First-principles data

r²SCAN gives a near-interface Ga-O bond in amorphous SiO2/β-Ga2O3(-201) (0.0 Å into the β-Ga2O3 from interface 1, total charge 0, reaction: Ga-O + HF → Ga-F + H-O) (remark: one path at one site in one model; may include a change elsewhere in the stack; not checked against measurements) an energy of the initial state relative to the neutral site alone and HF in the gas of 0.03 eV and an energy of the final state relative to the neutral site alone and HF in the gas of 0.15 eV. r²SCAN predicts that regular Si–O bond near the interface between amorphous SiO2 and amorphous La2O3 on top of it (2.7 Å into the amorphous SiO2 from interface 1, total charge 0, reaction: among the atoms of Si-O + HF, a step that breaks La-F, La-O, La-O, La-O, La-F, O-Si and O-H and forms La-O, La-O, La-O, La-O, La-H, O-H and Si-F) (remark: one path at one site in one model; may include a change elsewhere in the stack; not checked against measurements) has an energy of the initial state relative to the neutral site alone and HF in the gas of -1.49 eV and an energy of the final state relative to the neutral site alone and HF in the gas of -0.94 eV. r2SCAN+rVV10 predicts that V_O near the Si4O5N2/Si(001) interface (0.8 Å into the amorphous Si4O5N2 from interface 1, total charge 0, reaction: among the atoms of Si-Si + HF, a step that breaks F-H and forms Si-F and Si-H) (remark: one path at one site in one model; an end point may not be fully relaxed; may include a change elsewhere in the stack; not checked against measurements) has an energy of the initial state relative to the neutral site alone and HF in the gas of 0.10 eV. r²SCAN gives a regular Si-Ge bond near the interface of SiO2 on Ge(001) (0.2 Å into the amorphous SiO2 from interface 2, total charge 0, reaction: Si-Ge + HF → Si-F + H-Ge) (remark: one path at one site in one model; an end point may not be fully relaxed; the path dips below its start; not checked against measurements) an energy of the initial state relative to the neutral site alone and HF in the gas of -0.23 eV.